crystal & symmetry & case & method & remark & result \\
\hline
gaseous [MgPh2]2 & - & - & PBE0-D3(BJ) & - & shortest Mg-C bond length (center to ligand) 2.079 Å; maximum Mg-C distance between the central atom and its ligands 2.291 Å; IAO partial charge of the central Mg atom 1.45 e; QTAIM charge on the central Mg 1.62 e; internuclear distance between the central atoms 2.847 Å \\
Ru(chd) adsorbed on Ru(0001) precovered with 7.5 CO per nm² & - & 1.59 nm² cell, chd: 1,3-cyclohexadiene & rev-vdW-DF2 & - & net Bader charge of the adsorbate 0.46 e; Δφ on adsorption -0.71 eV; highest harmonic vibrational frequency of the adsorbate 3113 cm-1 \\
ring cleavage of cyclo[BBB]* to give BBB* on the (321) facet of Mo & - & - & rev-vdW-DF2 & not checked against measurements & reaction energy for separately adsorbed reactants and products -0.25 eV \\
LaCu2 & P6/mmm & J ∥ [0001] on (10-10), single crystal, Fuchs-Sondheimer-type diffuse surfaces with p = 0 & r2SCAN + a Boltzmann size-effect model & not checked against measurements; its bulk resistivity comes from a calculation that missed its lab check & 295 K resistivity of a 5 nm-thick film 38.0 μΩ-cm; 295 K resistivity of a 10 nm-thick film 32.7 μΩ-cm; 295 K resistivity of a 20 nm-thick film 29.8 μΩ-cm \\
clean RuAl(110) & - & surface Ru atom (bonded to H, 6 Al and 4 Ru, and to S of the adsorbate; 0.1 Å above the adsorbate-free surface's top heavy atom; one of 2 alike) beside reacted H2S (split into S (on Al and Ru) and 2 × H (on Ru)), 1.00 nm⁻² coverage & PBEsol ΔSCF on r2SCAN+rVV10 geometries & its lab check passed, but had no case like this; its calibration, in a metal, may not carry over; other products may be lower & Ru 3d5/2 BE (vs. E_F, one-point calibration to experiment) 279.10 eV \\
ferroelectric LiTaO3 & R3c & W on Ta's site & DD-RSH-CAM & this charge state isn't settled & minimum W–O interatomic distance in charge state -2 2.05 Å; displacement of W from the lattice site in charge state -2 0.10 Å; minimum W–O interatomic distance in charge state -3 2.06 Å; displacement of W from the lattice site in charge state -3 0.09 Å \\
gas-phase dissociation GeF4(OMe2) → GeF3(OMe2) + F & - & - & ωB97M-V//ωB97X-D3(BJ) & not checked against measurements & BDE at 0 K 5.19 eV \\
pristine p(2×2)-reconstructed Si(100) with buckled dimers & - & surface Si atom (bonded to 3 Si, and to Cl of the adsorbate; 0.3 Å below the adsorbate-free surface's top heavy atom) beside reacted ClF3 (split into Cl (on Si) and 3 × F (on Si)), 0.85 nm⁻² coverage & HSE06 ΔSCF on r2SCAN+rVV10 geometries & other products may be lower & Si 2p3/2 core-electron binding energy (CEBE) from the adsorbate-free substrate's vacuum level on a scale anchored to one measured line 105.13 eV; Si 2p3/2 binding energy shift relative to the substrate peak 0.84 eV \\
hydroxylated monoclinic ZrO2 (-111) surface with a bridging OH density of 4.5 nm⁻² & - & reaction [C6H6N]* + Ru(tmm)(CO)3 → [C6H6N]Ru(tmm)(CO)2* + CO (Ru(tmm)(CO)3 = tricarbonyl(trimethylenemethane)ruthenium) at a full inhibitor layer of aniline (bound by aniline + OH* → C6H6N* + H2O; 2.3 per nm²), less one molecule per cell,, 1.33 nm² periodic slab model & r2SCAN+rVV10 & not checked against measurements; an unconfirmed saddle & transition-state energy relative to the separated reactants 1.06 eV; ΔE‡ (from the adsorbed state) 2.04 eV \\
bare Al(110) following bromine adsorption, 2.2 × 10¹⁴ cm⁻² Br added & - & reaction HBr(g) → Br(surface) + 1/2 H2(g), in-plane supercell area: 0.90 nm2 & r2SCAN+rVV10 & this method missed its lab check & cumulative average reaction energy up to this coverage, starting from zero -1.67 eV \\
the gas-phase dissociative electron attachment e⁻ + HfBr(NMe2)3 → HfBr(NMe2)2⁻ + NMe2 & - & - & ωB97M-V//ωB97X-D3(BJ) & not checked against measurements & thermochemical threshold at 0 K 3.76 eV \\
m-HfO2 (P21/c) with Zr on 25% of cation sites, layered dopant ordering in contiguous cation planes normal to the polar-phase c axis & - & unstrained Hf24Zr8O64 supercell & r2SCAN meta-GGA & - & orientationally averaged static dielectric constant, clamped cell 18.2; lowest eigenvalue of the clamped static dielectric tensor 15.0; median principal value of the static relative permittivity tensor, constant strain 18.9; largest principal static relative permittivity ε^S 20.8 \\